Q: What does r2SCAN ΔSCF on r2SCAN+rVV10 geometries give for a C atom (bonded to 2 H, C and Ru) of intact adsorbed RuCpEt(CO)2 on hydroxylated monoclinic HfO2 (-111) facet with 2.3 terminal OH and 2.3 μ-OH groups per nm² (adsorbed at a surface density of 0.76 × 10¹⁴ per cm²) (remark: its lab check passed, but had no case like this)?
A: The C 1s core ionization energy (relative to the vacuum level of the surface with no adsorbate, calibrated using one experimental peak) is 289.17 eV.

Q: What does DFT-LDA give for polar orthorhombic (Pca21) ZrO2 with Ti on 12.5% of the cation sites ((111) film at +2% biaxial strain, one quasi-random Zr28Ti4O64 cell, uniform polarization reversal with oxygen crossing the cation planes, through Pbcm) (remark: not checked against measurements; the polar phase is strongly distorted)?
A: The activation barrier for ferroelectric switching is 126.0 meV per formula unit, the reaction energy of polarization switching, E_final − E_initial, without dopant rearrangement is 5.3 meV per formula unit and the spontaneous polarisation along c, taken as half the switched charge is 74.7 μC/cm2.

Task: estimate the LAK on r2SCAN geometries result for a Ga atom (bonded to 4 O; to 5 O without the defect; 3.98 Å from the defect) at an O vacancy with one H 3.0 Å away (charge +1; as H on metal; the missing O was bonded to 2 In and 2 Ga; the metals nearest to the vacant site are In at 2.2 Å, Ga at 2.4 Å, Ga at 2.4 Å, In at 2.8 Å and Ga at 3.4 Å) in amorphous indium gallium oxide with an atomic In:Ga ratio of 1:1 (remark: such values missed their lab check; a learned potential made the glass).
Answer: ⁷¹Ga quadrupole coupling constant (C_Q) -23.7 MHz

Q: What does rev-vdW-DF2//r2SCAN+rVV10 give for the etch step (*Ge)Si(OH)3 + H2O(g) → *GeH + Si(OH)4(g) (H2O breaking the last Si-Ge back bond) on Ge(111), with one H on each top Ge atom (1.25 nm² cell) (remark: r2SCAN+rVV10 missed its lab check on barriers)?
A: The E_act (adsorbed reactants → TS) is 1.13 eV, the E(TS) − E(separated reactants) is 0.66 eV and the backward barrier from the surface-bound products is 1.40 eV.

Task: estimate the PBEsol at r2SCAN's lattice result for Mg on Si's site next to S on O's site in α-quartz SiO2 (P3221) (charge +2, C1 symmetry, local vibrational mode: the only one, mainly a stretch of O-S, in a phonon gap) (remark: its lab check passed, but had no case like this; may lie within the host's longitudinal optical band).
Answer: harmonic vibrational frequency 877 cm^-1

Q: What does rev-vdW-DF2 give for the band of the N-C stretch of CH3 bonded to N (mixed with the N-C stretch of CH2 bonded to N and Ru; one mode per cell) at the reacting site after the step NMe2* → MeN=CH2* + H* (earlier: NMe2 is adsorbed alone) on Ru(0001) with no preadsorbed species (cell area 1.0 nm²) (remark: the product may have lower forms)?
A: The mean length of the bonds involved in the stretch is 1.467 angstrom.

Task: estimate the HSE06 ΔSCF on r2SCAN+rVV10 geometries result for a surface O atom (bonded to H and 3 Al; 0.1 Å below the adsorbate-free surface's top heavy atom) beside the adsorbed product of the step NH3 → NH2* + H* (NH3 dissociates at a bond to H) on bare (0001) surface of α-Al2O3 (adsorbed at a surface density of 0.73 × 10¹⁴ per cm²) (remark: the product may have lower forms).
Answer: O 1s core ionization energy (relative to the vacuum level of the surface with no adsorbate, calibrated using one experimental peak) 537.69 eV and O 1s core-level shift with respect to the substrate line 2.45 eV

Q: What does transition-state theory with Eckart tunneling on r2SCAN-D4//ωB97X-D3(BJ) give for the gas-phase reaction Ru(C2H5)Cp(CO) + Si(NH2)(OSiH3)3 → RuH(NHSi(OSiH3)3)(C2H5)Cp(CO) (second reactant: a molecular model of an amino group on oxide; surface modeled: silicon oxynitride) (remark: not checked against measurements)?
A: The log₁₀ of the rate coefficient in cm³ molecule⁻¹ s⁻¹ at 100 °C in the high-pressure limit is -24.3, the log₁₀ of the rate coefficient in cm³ molecule⁻¹ s⁻¹ at 200 °C in the high-pressure limit is -22.9, the log₁₀ of the rate coefficient in cm³ molecule⁻¹ s⁻¹ at 300 °C in the high-pressure limit is -22.0 and the log₁₀ of the rate coefficient in cm³ molecule⁻¹ s⁻¹ at 400 °C in the high-pressure limit is -21.3.

Q: What does rev-vdW-DF2 give for the reaction Si3H8* → SiH3SiH2SiH2* + H* on Ru/Si-terminated CsCl-type RuSi(110) precovered with 6.2 CO per nm² (0.97 nm² cell)?
A: The stretched Si-H bond length in the TS geometry (bond breaking) is 3.22 angstrom, the absolute value of the transition-state imaginary frequency, frozen slab is 387 cm^-1, the net charge on the adsorbate at the saddle point (Bader partitioning) is -0.22 e and the zero-point energy correction to the forward activation energy is -0.02 eV.

Q: What does CCSD(T)//ωB97X-D3(BJ) give for the gas-phase ion-pair formation e⁻ + ScEt2(OH) → ScEt(OH)⁺ + C2H5⁻ + e⁻ (remark: not checked against measurements)?
A: The minimum energy thermochemically required for the reaction at 0 K is 8.80 eV.

Task: estimate the r2SCAN+rVV10//rev-vdW-DF2 result for Al-terminated NiAl(100) with an adlayer of CH3 (surface cell area 1.0 nm²) (remark: not checked against measurements; a forced packing, past saturation).
Answer: mean energy of adsorption per adsorbed species at 12.1 nm⁻² (more negative = stronger binding, zero = unbound) -1.77 eV

Q: What does optB88-vdW//rev-vdW-DF2 give for the elementary step HCOOH* → HCO* + OH* over Ir(211) at an (EtCp) precoverage of 1.6 per nm² (surface cell area 1.82 nm²) (remark: the same calculation in rev-vdW-DF2 missed its lab check on clean surfaces' barriers; the clean surface's cell may differ in width)?
A: The transition-state destabilisation relative to the clean surface, both energies referenced to the gas (positive = less stable) is 0.08 eV.

Q: What does ωB97M-V//r2SCAN+rVV10 give for MoO2Cl2 on amorphous Ta2O5 with 4.7 OH/nm² (non-dissociative adsorption, θ = 0.79 nm⁻²) (remark: not checked against measurements; distant slab atoms move, so it may depend on the cell's size; one small patch, and a learned potential made the glass; the surface is metastable, as it has a lower form)?
A: The energy of adsorption, negative when adsorption is favorable is -1.57 eV.

Q: What does PBEsol on HSE06 geometries give for F on O's site next to N on O's site in hexagonal La2O3 (P-3m1) (charge -1, spin 1/2, on the O site with 6 La at a mean 2.73 Å and the O site with 4 La at a mean 2.39 Å, about Cs symmetry, nucleus: La with 1 N at 2.30 Å and 6 O at 2.38 to 2.83 Å, 6.69 Å from the atom with the most spin) (remark: this charge is never the stable one; the defect's images may have set the spin's place)?
A: The atomic spin population (Voronoi partitioning) is 0.013 electrons.

Q: What does r2SCAN+rVV10 give for the reaction AlCl3(g) → AlCl2* + Cl* (dissociative adsorption) at the two atoms of one dimer (bare Si and bare Si) on 3C-SiC(001)-2×1 with H on all other surface sites (1.52 nm² surface cell) (remark: the saddle covers only a later part of the step)?
A: The d(Al–Si) at the TS (bond formed) is 2.45 angstrom, the d(Cl–Si) at the TS (bond formed) is 2.10 angstrom, the d(Al–Cl) at the TS (bond cleaved) is 3.24 angstrom and the lower limit of the transition-state imaginary frequency is 29 cm^-1.

Q: What does r2SCAN+rVV10 give for the reaction Si-O + HF → Si-F + H-O of one molecule with one Si-O bond in a-Y2Si2O7 (at one typical 1.64 Å bond of the attacked SiO4 unit, leaving O shared by 2 Si with a bond angle of 134°, molecule adjacent prior to reaction) (remark: a learned potential made the glass; other bonds change too)?
A: The Si···O separation of the attacked centre and the leaving atom is 1.72 angstrom, the d(Si–F) between the attacked atom and the F from the molecule is 2.69 angstrom, the distance between the F of the molecule and the transferred H is 1.06 angstrom and the distance between the leaving O and the transferred H is 1.27 angstrom.